Within HSE06+D3, an atomically thin sheet of GaSe (bilayer, 180° twist, Se on top of Se) is found to have a calculated electronic band gap of 2.5 eV. Within OFR2, U2AsPS2 in P4/nmm (2/2 superlattice) is found to have a DOS near EF (about ±0.4 eV) of 1.220 states/eV per atom, a spin polarization near EF of 69.68 % and a maximum local spin moment of 2.160 μB. W2IrRh in Pmma (2/2 superlattice) was studied in AM05, where its E_f equals -0.2 eV per atom. Within BEEF-vdW, TiNbAl2 in P4/mmm (3/3 superlattice) is found to have a V/N of 17 A^3/atom.